Calculated properties

USb₂O₆ (C2/m, #12), p-type conduction by HSE06 + spin-orbit coupling => 900 K Seebeck coefficient when doped to 1e+18 carriers per cubic centimeter 632 uV/K, 900 K Seebeck coefficient when doped to 1e+19 carriers per cubic centimeter 434 uV/K, 900 K Seebeck coefficient when doped to 1e+20 carriers per cubic centimeter 242 uV/K, 900 K Seebeck coefficient when doped to 1e+21 carriers per cubic centimeter 90 uV/K
Ca₂MgAs₂ (Cmc2₁, #36), n-type carriers by r2SCAN + spin-orbit coupling => 900 K Seebeck coefficient when doped to 1e+18 carriers per cubic centimeter -567 uV/K, 900 K Seebeck coefficient when doped to 1e+19 carriers per cubic centimeter -371 uV/K, 900 K Seebeck coefficient when doped to 1e+20 carriers per cubic centimeter -190 uV/K, 900 K Seebeck coefficient when doped to 1e+21 carriers per cubic centimeter -83 uV/K
BaPdS₂ (Cmcm, #63), n-type carriers by HSE06 + spin-orbit coupling => 900 K Seebeck coefficient when doped to 1e+18 carriers per cubic centimeter -616 uV/K, 900 K Seebeck coefficient when doped to 1e+19 carriers per cubic centimeter -429 uV/K, 900 K Seebeck coefficient when doped to 1e+20 carriers per cubic centimeter -254 uV/K, 900 K Seebeck coefficient when doped to 1e+21 carriers per cubic centimeter -129 uV/K